Calculations on MnCu$_2$GeS$_2$Te$_2$ (Fmm2) with optB88-vdW yield a density of states within about 0.2 eV of the Fermi level of 0.188 states/eV per atom, a spin polarisation near the Fermi level of 3.63 % and a largest spin moment on one atom of 4.070 μB.
With HSE06 hybrid DFT, we obtain for Ga$_2$Ir$_2$YMg (P$\bar{3}$m1) (+2% biaxial strain in the (0001) plane) a density of states within about 0.2 eV of the Fermi level of 0.186 states/eV per atom, an energy relative to the unstrained cell of 12.94 meV/atom and a mean in-plane stress, positive in tension of 5.306 GPa.
Calculations on CdZn$_2$Ti$_3$ (Cmmm) with r2SCAN meta-GGA yield a density of states within about 0.2 eV of the Fermi level of 0.525 states/eV per atom, a spin polarisation near the Fermi level of 15.88 % and a largest spin moment on one atom of 0.885 μB.
Calculations on Hf$_3$CO$_2$ (Immm) (-2% biaxial strain in the (001) plane) with vdW-DF-cx yield a density of states within about 0.2 eV of the Fermi level of 0.274 states/eV per atom.
With BEEF-vdW, we obtain for ordered Hf$_{0.5}$Ti$_{0.5}$Rh$_3$ (P4/mmm) a density of states within about 0.2 eV of the Fermi level of 0.954 states/eV per atom.
With r²SCAN+rVV10, we obtain for Co$_3$IrNb$_2$ (R$\bar{3}$m) (on the lattice of Zr2IrCo3) a density of states within about 0.2 eV of the Fermi level of 0.874 states/eV per atom, a spin polarisation near the Fermi level of -14.14 % and a largest spin moment on one atom of 1.772 μB.
Calculations on V$_4$GeSiN$_2$ (P$\bar{6}$m2) with HSE06 hybrid DFT yield a density of states within about 0.2 eV of the Fermi level of 0.644 states/eV per atom.
With AM05, we obtain for NbP (R3m) a density of states within about 0.2 eV of the Fermi level of 0.634 states/eV per atom and a mean Fermi velocity of 3.771 10⁵ m/s.
With r2SCAN meta-GGA, we obtain for Al$_2$CuMo (P4/mmm) a density of states within about 0.2 eV of the Fermi level of 0.338 states/eV per atom, a mean Fermi velocity of 5.295 10⁵ m/s, a spin polarisation near the Fermi level of 36.71 %, a largest spin moment on one atom of 0.545 μB, a Drude plasma energy (mean over directions) of 4.918 eV and a Drude plasma energy (in the basal plane) of 4.701 eV.
With vdW-DF, we obtain for SrIrRhB2 (I-4m2) a density of states within about 0.2 eV of the Fermi level of 0.132 states/eV per atom.
Calculations on SnRhSr (P4/nmm) with DFT (PBEsol) yield a density of states within about 0.2 eV of the Fermi level of 0.732 states/eV per atom, a shear modulus (Hill average) of 28.52 GPa, a Young's modulus (Hill average) of 72.43 GPa, an elastic constant C11 of 99.83 GPa, an elastic constant C12 of 36.40 GPa and an elastic constant C13 of 34.97 GPa.
Calculations on Ge3Si2C (I-4m2) (+1% biaxial strain in the (001) plane) with GFN1-xTB (tight binding) yield a density of states within about 0.2 eV of the Fermi level of 0.050 states/eV per atom, an energy relative to the unstrained cell of 1.688 meV/atom and a mean in-plane stress, positive in tension of 1.374 GPa.